DFT results

[r2SCAN+rVV10] TiP3N6 [P21/c] (remark: the magnetic order is undecided): maximum atomic magnetic moment μ_max = 0.69 Bohr magnetons, saturation magnetization = 0.11 T, lowest energy among non-FM spin configurations, referenced to FM = 0.0 meV per magnetic atom
[r2SCAN] MnFePd2 [P4/mmm]: maximum atomic magnetic moment μ_max = 4.08 Bohr magnetons, saturation magnetization = 0.00 T, absolute DOS spin polarization at EF = 0.00 %, lowest energy among non-FM spin configurations, referenced to FM = -23 meV per magnetic atom
[r2SCAN+rVV10] GaCrGeS5 [P3m1] (remark: the magnetic order is undecided): maximum atomic magnetic moment μ_max = 2.58 Bohr magnetons, saturation magnetization = 0.16 T, absolute DOS spin polarization at EF = 65 %, lowest energy among non-FM spin configurations, referenced to FM = 0.0 meV per magnetic atom
[r2SCAN] Sc2MoO5 [C2/c]: maximum atomic magnetic moment μ_max = 1.09 Bohr magnetons, saturation magnetization = 0.00 T, lowest energy among non-FM spin configurations, referenced to FM = -1 meV per magnetic atom
[r2SCAN] lambda-WFe2: maximum atomic magnetic moment μ_max = 2.66 Bohr magnetons, saturation magnetization = 1.56 T, absolute DOS spin polarization at EF = 10 %, lowest energy among non-FM spin configurations, referenced to FM = 43 meV per magnetic atom
[r2SCAN+rVV10] Co3MnSe4 [Pmn21]: maximum atomic magnetic moment μ_max = 4.17 Bohr magnetons, saturation magnetization = 0.13 T, lowest energy among non-FM spin configurations, referenced to FM = -187 meV per magnetic atom
[r2SCAN+U] VOF [P2/m]: maximum atomic magnetic moment μ_max = 1.54 Bohr magnetons, saturation magnetization = 0.00 T, lowest energy among non-FM spin configurations, referenced to FM = -47 meV per magnetic atom
[r2SCAN] La4Mo6O19 [I23] (remark: the magnetic order is undecided): maximum atomic magnetic moment μ_max = 0.27 Bohr magnetons, saturation magnetization = 0.00 T, absolute DOS spin polarization at EF = 0.00 %, lowest energy among non-FM spin configurations, referenced to FM = -4 meV per magnetic atom
[r2SCAN+U+rVV10] Na2VI4 [I41/amd]: maximum atomic magnetic moment μ_max = 2.73 Bohr magnetons, saturation magnetization = 0.00 T, lowest energy among non-FM spin configurations, referenced to FM = -2 meV per magnetic atom
[r2SCAN] CaMn3Cu2 [P6/mmm]: maximum atomic magnetic moment μ_max = 4.00 Bohr magnetons, saturation magnetization = 0.40 T, absolute DOS spin polarization at EF = 5 %, lowest energy among non-FM spin configurations, referenced to FM = -89 meV per magnetic atom
[r2SCAN+rVV10] Ag2CuSbO4 [Cmmm]: maximum atomic magnetic moment μ_max = 0.31 Bohr magnetons, saturation magnetization = 0.00 T, absolute DOS spin polarization at EF = 0.00 %, lowest energy among non-FM spin configurations, referenced to FM = -4 meV per magnetic atom
[r2SCAN] LiCrO3 [R3c]: maximum atomic magnetic moment μ_max = 0.93 Bohr magnetons, saturation magnetization = 0.26 T, absolute DOS spin polarization at EF = 100 %, lowest energy among non-FM spin configurations, referenced to FM = 19 meV per magnetic atom
[r2SCAN] Mn2Rh2H [Cmce]: maximum atomic magnetic moment μ_max = 3.72 Bohr magnetons, saturation magnetization = 1.78 T, absolute DOS spin polarization at EF = 59 %, lowest energy among non-FM spin configurations, referenced to FM = 14 meV per magnetic atom
[r2SCAN] PtV4N3 [P63/mmc]: maximum atomic magnetic moment μ_max = 0.97 Bohr magnetons, saturation magnetization = 0.00 T, absolute DOS spin polarization at EF = 0.00 %, lowest energy among non-FM spin configurations, referenced to FM = -46 meV per magnetic atom
[r2SCAN] MnCuAl [Imma]: maximum atomic magnetic moment μ_max = 3.93 Bohr magnetons, saturation magnetization = 0.00 T, absolute DOS spin polarization at EF = 0.00 %, lowest energy among non-FM spin configurations, referenced to FM = -102 meV per magnetic atom
[r2SCAN] Y3Fe4Ge2Si4 [Cmmm] (remark: the magnetic order is undecided): maximum atomic magnetic moment μ_max = 2.09 Bohr magnetons, saturation magnetization = 0.00 T, absolute DOS spin polarization at EF = 0.00 %, lowest energy among non-FM spin configurations, referenced to FM = -1 meV per magnetic atom
[r2SCAN+rVV10] VSbF8 [P21]: maximum atomic magnetic moment μ_max = 0.74 Bohr magnetons, saturation magnetization = 0.00 T, lowest energy among non-FM spin configurations, referenced to FM = -7 meV per magnetic atom
[r2SCAN+rVV10] V3As2Se3 [P63/mmc]: maximum atomic magnetic moment μ_max = 1.60 Bohr magnetons, saturation magnetization = 0.00 T, absolute DOS spin polarization at EF = 0.00 %, lowest energy among non-FM spin configurations, referenced to FM = -66 meV per magnetic atom
[PBEsol] TiTaNb3Te2Se6 [P63/mmc] (remark: the magnetic order is undecided): maximum atomic magnetic moment μ_max = 0.22 Bohr magnetons, saturation magnetization = 0.00 T, absolute DOS spin polarization at EF = 0.00 %, lowest energy among non-FM spin configurations, referenced to FM = -2 meV per magnetic atom
[r2SCAN+rVV10] Bi2CrSbS6 [P21/m] (remark: the magnetic order is undecided): maximum atomic magnetic moment μ_max = 2.78 Bohr magnetons, saturation magnetization = 0.15 T, lowest energy among non-FM spin configurations, referenced to FM = 0.0 meV per magnetic atom
[r2SCAN+rVV10] Ti2VTeSe4 [P3] (remark: the magnetic order is undecided): maximum atomic magnetic moment μ_max = 2.08 Bohr magnetons, saturation magnetization = 0.05 T, absolute DOS spin polarization at EF = 11 %, lowest energy among non-FM spin configurations, referenced to FM = -18 meV per magnetic atom
[r2SCAN+U] Ni2NbO5 [P-1]: maximum atomic magnetic moment μ_max = 1.68 Bohr magnetons, saturation magnetization = 0.00 T, lowest energy among non-FM spin configurations, referenced to FM = -37 meV per magnetic atom
[r2SCAN+rVV10] 1T-VSe2 [P-3m1] (remark: the magnetic order is undecided): maximum atomic magnetic moment μ_max = 1.23 Bohr magnetons, saturation magnetization = 0.20 T, absolute DOS spin polarization at EF = 83 %, lowest energy among non-FM spin configurations, referenced to FM = 3 meV per magnetic atom
[r2SCAN] MnCo2Ga3 [P4/mmm]: maximum atomic magnetic moment μ_max = 3.33 Bohr magnetons, saturation magnetization = 0.00 T, absolute DOS spin polarization at EF = 0.00 %, lowest energy among non-FM spin configurations, referenced to FM = -9 meV per magnetic atom